Computed values

Crystal	Space group	Method	Result
Pb2NiF6	P42/ncm, no. 138	r2SCAN+U+rVV10	density 8.01 g cm⁻³; energy relative to the most stable decomposition products -17 meV per atom
MnFeCoSb	P21/m, no. 11	r2SCAN meta-GGA	density 8.17 g cm⁻³; energy relative to the most stable decomposition products 243 meV per atom; atomisation energy per atom 3.78 eV per atom; DOS(EF) 0.54 per eV per atom